First-principles data

compound	space group	system	functional	remark	lowest principal value of the elastic dipole (positive if it expands the crystal) (charge 0) [eV]	middle principal value of the elastic dipole (positive if it expands the crystal) (charge 0) [eV]	highest principal value of the elastic dipole (positive if it expands the crystal) (charge 0) [eV]
α-Al2O3	R-3c	C on Al's site next to Zn on Al's site, in its lowest form at each charge	DFT-r2SCAN	not checked against measurements	5.5	8.0	15.4
4H-SiC	No. 186	C_Si-Si_C, ground-state structure at each charge state q	DFT-r2SCAN	not checked against measurements	6.4	6.9	7.5